Within MS-PBEl, rhombohedral Mg₃O₄Sn (R3̄m, no. 166) (remark: doubtful: it includes the strain energy of another functional's geometry) is found to have a ΔHf of -2.1 eV per atom.

NbMo2S3Te2Se (Cm) was studied in MACE-MPA-0 (machine-learned potential) (remark: doubtful: it includes the strain energy of another functional's geometry), where its ΔHf equals -0.6 eV per atom.

Within MS0, tetragonal Ni₃Se₄V (P4̄2m, no. 111) (remark: doubtful: it includes the strain energy of another functional's geometry) is found to have a ΔHf of -0.3 eV per atom.

Within OFR2, orthorhombic CuS₂Y (Pnma, no. 62) (remark: doubtful: it includes the strain energy of another functional's geometry) is found to have a ΔHf of -1.5 eV per atom.

monoclinic I₃N₃W₂ (Pm, no. 6) was studied in HSE06 hybrid DFT (remark: doubtful: it includes the strain energy of another functional's geometry), where its ΔHf equals 0.0 eV per atom.

Within AM05, tetragonal SnTa₂ (I4/mmm, no. 139) is found to have a ΔHf of -0.1 eV per atom.

Within r2SCAN meta-GGA, tetragonal Ba₇Bi₂GaO₂ (I4/mmm, no. 139) is found to have a ΔHf of -1.5 eV per atom.

tetragonal Ge₅Ni₄Ti (P4/mmm, no. 123) was studied in PET-OMat-S (machine-learned potential), where its ΔHf equals -0.1 eV per atom.

Within RPA@r2SCAN, rhombohedral HgMg₂S₂Se (R3m, no. 160) is found to have a ΔHf of -1.2 eV per atom.

rhombohedral AlIn₆Sb₇ (R3, no. 146) was studied in HSE06 hybrid DFT, where its ΔHf equals -0.2 eV per atom.

Pb3SrTa2Se9 (P-3m1) was studied in HSE06 hybrid DFT, where its ΔHf equals -0.7 eV per atom.

Within r2SCAN meta-GGA, trigonal Ge₄Ni₃Pt₂ (P3m1, no. 156) is found to have a ΔHf of -0.3 eV per atom.